First-principles data

Crystal & Case & Method & Remark & Result \\
\hline
breakdown of CHC already adsorbed on iridium (211) into CH* and adsorbed C & - & rev-vdW-DF2 & this method missed its lab check & transition-state energy relative to the adsorbed reactant 1.35 eV \\
HCOOH* → HCOO* + H* on Mo(110) precovered with 5.3 Br/nm² & slab cell with a surface area of 1.12 nm² & optB88-vdW//rev-vdW-DF2 & the same calculation in rev-vdW-DF2 missed its lab check on clean surfaces' barriers; the layer rearranges into a higher form than its reference, and a lower one may exist & transition-state energy relative to the adsorbed reactant 0.46 eV; Ea,rev (from separately adsorbed products) 1.58 eV; difference in gas-referenced transition-state energy between the covered and clean surfaces (covered − clean) 0.46 eV \\
the reaction H2* → 2 H* on Ru(0001) precovered with 2.5 chd per nm² & 1.59 nm² cell, chd: 1,3-cyclohexadiene & r2SCAN+rVV10//rev-vdW-DF2 & the same calculation in rev-vdW-DF2 missed its lab check on clean surfaces' barriers; an adsorbed state may be short-lived & transition-state energy relative to the adsorbed reactant 0.00 eV \\
the reaction RhH(PF3)2* → Rh(PF3)2* + H* on Rh(111) & - & rev-vdW-DF2 & this method missed its lab check; a bond is so stretched that an adsorbate may be little more than its pieces; a ligand is bound by another atom than usual & transition-state energy relative to the adsorbed reactant 0.13 eV \\
the reaction SiH2Cl2* → SiHCl2* + H* on Si/Ti-terminated C54-TiSi2(131) (axes a < b < c) & - & RPBE//rev-vdW-DF2 & it probably has a faster way to split & transition-state energy relative to the adsorbed reactant 0.00 eV; apparent activation energy relative to the gas-phase reactant -0.66 eV \\